Computed values

CuPt2Sr2 in #71 was studied in DFT-r2SCAN, where its C44 equals 24.5 GPa, its C55 equals 22.8 GPa and its C66 equals 47.7 GPa.
CoRuIr in Cmcm was studied in DFT-r2SCAN, where its Co–Ir nearest-neighbor distance equals 2.58 angstrom and its Co–Ru nearest-neighbor distance equals 2.62 angstrom.
Within r2SCAN+rVV10, RbKAs in Pmma is found to have a magnetisation μ_0M of 0.034 T and a spin polarization of the density of states at the Fermi level of -100 %.
VEu2O4 in #12 was studied in r2SCAN+U, where its lightness (L*) equals 39, its CIELAB red-green coordinate a* equals -3, its b* coordinate in CIELAB colour space equals -10 and its chroma in the CIE L*a*b* colour space equals 10.
Within r2SCAN+rVV10, P2TeSe6 in #146 is found to have an energy spacing of the two uppermost valence bands of 0.39 eV.
Within DFT-r2SCAN, BeCu2SiS4 in #121 is found to have a C11 of 133 GPa, a C12 of 74.4 GPa, a C13 of 73.9 GPa, a C33 of 136 GPa, a C44 of 59.9 GPa and a C66 of 60.4 GPa.
Within DFT-r2SCAN, ZnPd4MgSc2 in #166 is found to have an E_form of -0.81 eV per atom.
AuRhBa5 in #15 was studied in DFT-r2SCAN, where its Ba–Rh nearest-neighbor distance equals 2.86 angstrom and its Ba–Au nearest-neighbor distance equals 3.16 angstrom.
Within DFT-r2SCAN, Cu4SrP2 in #136 is found to have a 3d orbital population per Cu atom (occupied states) of 9.8, a band center ε_3d − E_F of occupied Cu states of -3.29 eV, a 3p orbital population per P atom (occupied states) of 4.4 and a band center ε_3p − E_F of occupied P states of -3.74 eV.
CuScAs2 in #129 was studied in DFT-r2SCAN, where its C11 equals 188 GPa, its C12 equals 79.1 GPa, its C13 equals 63.9 GPa, its C33 equals 146 GPa, its C44 equals 46.9 GPa and its C66 equals 65.8 GPa.
Within r2SCAN+U shifted to the HSE06 gap, Ta3WP6O24 in #146 is found to have an ordinary refractive index at 589 nm of 1.77 and a refractive index n in the crystallographic c direction at λ = 589 nm of 1.75.
GaNi9Ti2 in #123 was studied in DFT-r2SCAN, where its mean atoms-in-molecules (AIM) charge on Ti equals 1.45 e, its mean atoms-in-molecules (AIM) charge on Ni equals -0.37 e and its mean atoms-in-molecules (AIM) charge on Ga equals 0.45 e.
Within DFT-r2SCAN, AuPt9Zr2 in #123 is found to have a C_abs/V of a small sphere in water (400–700 nm) of 11 μm²/μm³ and a C_abs/V of a small sphere in water (700–1350 nm) of 3.8 μm²/μm³.
Al2IrSc8 in #71 was studied in DFT-r2SCAN, where its Sc 3d projected DOS at the Fermi level (states/eV per Sc atom) equals 0.89, its Ir 5d projected DOS at the Fermi level (states/eV per Ir atom) equals 0.11 and its Al 3p projected DOS at the Fermi level (states/eV per Al atom) equals 0.19.
Zn2AuHf in #63 was studied in DFT-r2SCAN, where its E_form equals -0.33 eV per atom.
Within r2SCAN+rVV10, TiSe in #11 is found to have a Ti 3d projected DOS at the Fermi level (states/eV per Ti atom) of 0.85 and a Se 4p projected DOS at the Fermi level (states/eV per Se atom) of 0.078.
Within DFT-r2SCAN, NpLaK2O6 in #225 is found to have an atomic volume of 17.0 Å^3/atom.
SnNiZr half-Heusler was studied in DFT-r2SCAN, where its formation energy relative to the convex hull equals 0.0 meV/atom, its E_coh equals 5.29 eV per atom, its ρ_calc equals 7.81 g/cm3 and its formation energy with SOC equals -0.754 eV per atom. As measured, it has a density of 7.81 g/cm³ (MgAgAs type, X-ray density, X-ray powder diffraction).
Within r2SCAN+rVV10, BiZnSr3 in #12 is found to have a ρ × λ (worst axis) of 625 ×10⁻¹⁶ Ω m².
Within r2SCAN+rVV10, C10H8Cu2N8 in #14 is found to have an energy spacing of the two uppermost valence bands of 0.00 eV.
The 119Sn Mössbauer spectrum of SnP2O3Cl8 in #2 was studied in r2SCAN+rVV10, where its chemical isomer shift of tin relative to SnO2 or CaSnO3 equals 0.37 mm/s, its ΔE_Q(Sn) equals -0.56 mm/s, its zz component of the Sn electric-field-gradient tensor in its principal axis system equals 6.63 ×10²¹ V/m² and its EFG asymmetry (Sn) equals 0.38.
Within DFT-r2SCAN, MoNbSi4 in #3 is found to have a Bader volume averaged over Nb sites of 13.2 Å3, a Bader volume averaged over Mo sites of 14.6 Å3 and a Bader volume averaged over Si sites of 13.9 Å3.
NiTlKCl6 in #163 was studied in r2SCAN+U+rVV10, where its magnetisation μ_0M equals 0.095 T.
AuRhCa4 in #123 was studied in DFT-r2SCAN, where its lightness (L*) equals 83, its CIELAB red-green coordinate a* equals 3, its b* coordinate in CIELAB colour space equals 8 and its chroma in the CIE L*a*b* colour space equals 9.